First-principles data

r2SCAN run on (111) Co9Se8 surface (No. 225), terminated by Co over 4 Se finished: electron work function = 4.69 eV
r2SCAN+rVV10 with HSE06 band edges run on Mg2BaSb2 (No. 164), point defect Sb_{i} finished: E(+3/+2) - E_VBM = 0.19 eV, E_CBM - E(+3/+2) = 1.17 eV, E(+2/+1) - E_VBM = 0.42 eV, E_CBM - E(+2/+1) = 0.94 eV